Computed values

formula & space group & system & method & result \\
\hline
BaTiS4 & C2/c & Nb substituting for Ti, 1 in 8 & HSE06 & calculated largest Eg near the Fermi energy 1.270 eV; calculated HOMO-LUMO energy gap ΔEHL 1.270 eV; net spin magnetization integrated over the cell 1 μ_B; largest atomic spin magnetic moment 0.564 μ_B \\
MnCo₂Ge & I4/mmm & - & SevenNet-0 (machine-learned potential) & VRH shear modulus G 16.32 GPa; polycrystalline Young's modulus (Hill) 47.49 GPa; elastic constant C11 216.0 GPa; elastic constant C12 136.2 GPa; elastic constant C13 173.9 GPa; elastic constant C33 181.5 GPa \\
Ba₃Sc₂WO₉ & P3̄m1 & neutral O vacancy (VO) (next to 2 Sc), 30-atom cell & r2SCAN & calculated largest Eg near the Fermi energy 1.631 eV; calculated HOMO-LUMO energy gap ΔEHL 0.000 eV \\
Mg₂CdS₂Se & Cmc2₁ & (010)-oriented surface, 7.1 Å film & LDA & IP 6.4 eV \\
Mo₃S₃Br & R3̄ & neutral Mo-on-Br antisite (MoBr), 28-atom cell & r2SCAN & mean density of states in a window of roughly ±0.4 eV centred on EF 0.462 states/eV per atom \\
germanium telluride (GeTe) & R3̄m & 2D sheet, 3 layers & LDA & mean density of states in a window of roughly ±0.2 eV centred on EF 0.054 states/eV per atom \\
PdCo₂Ta₄Se₁₂ & C2/m & 2D sheet, 1 layer & r2SCAN+D3(BJ) & ⟨dNN⟩ 2.448 Å; vertical distance between the top and bottom atoms 5.297 Å; lattice constant a 3.404 Å; unit-cell parameter b 36.21 Å \\
Cs₂RuCl₂Br₄ & I4/mmm & neutral Cl-on-Br antisite (ClBr), 36-atom cell, from the pure elements & r2SCAN+rVV10 & E_form -0.3 eV \\
Zr₂Al₃ & - & (110) thin film, about 9 Å thick ({210} on the underlying cubic axes) & HSE06 & mean density of states in a window of roughly ±0.2 eV centred on EF 0.498 states/eV per atom \\
α-Zr₂N₂S & - & (112̄0)-oriented surface, 7.2 Å film & TPSS & EA 3.2 eV \\
HfZrCo₂Zn & Imm2 & - & PBEsol+DMFT & long-time d-shell moment in the paramagnet (maximum over sites) 0.144 μ_B; largest instantaneous d-shell moment m_inst 1.419 μ_B; quasiparticle mass renormalisation 1.194 \\
ThCr2Si2-type TbFe₂Ge₂ & - & (100)-oriented surface, 5.9 Å film & HSEsol & mean density of states in a window of roughly ±0.2 eV centred on EF 0.300 states/eV per atom; spin polarization near EF 29.19 %; largest atomic spin magnetic moment 6.043 μ_B \\
VRh & P4/mmm & Hf substituting for V, 1 in 16 & MVS & mean density of states in a window of roughly ±0.4 eV centred on EF 1.014 states/eV per atom \\
Sc2Pt3CuSi4 & P-4m2 & - & r2SCAN & lattice constant a 3.890 Å; c lattice constant 10.48 Å \\
VIr₃In₂ & P4/mmm & (110)-oriented surface, 4.1 Å film & r2SCAN & surface energy 1.7 J/m2 \\
GaGe2Sb & I-42d & (110) surface, 6.3 Å film & PBEsol & calculated band gap Eg 0.0 eV \\